Compound; Case; Method; Remark; Result
C-substituted SiGe (F-43m, 3.12% C occupancy on the Ge site, 7.3×10²⁰ cm⁻³); ordered alloy, neutral dopants in a periodic supercell, undoped r2SCAN lattice parameters, without SOC; HSE06 on r2SCAN geometries; not checked against measurements; "shift of the valence band edge on doping (aligned at the host's cores) -0.012 eV; spectral weight kept by the valence band edge 96 %; share of the valence band edge on C 1.1 %; shift of the conduction band edge on doping (aligned at the host's cores) -0.036 eV; spectral weight kept by the conduction band edge 90 %; share of the conduction band edge on C 1.6 %"
InGaZnO4 (R3m) with Zr on 25% of the Ga sites (3.1×10²¹ cm⁻³); crystal with Ga and Zn in separate layers, periodic array of neutral dopants, at the undoped r2SCAN lattice, no spin-orbit coupling; HSE06 on r2SCAN geometries; not checked against measurements; "shift of the valence band edge on doping (aligned at the host's cores) -0.143 eV; spectral weight kept by the valence band edge 93 %; share of the valence band edge on Zr 0.6 %; shift of the conduction band edge on doping (aligned at the host's cores) -0.198 eV; spectral weight kept by the conduction band edge 91 %; share of the conduction band edge on Zr 1.8 %"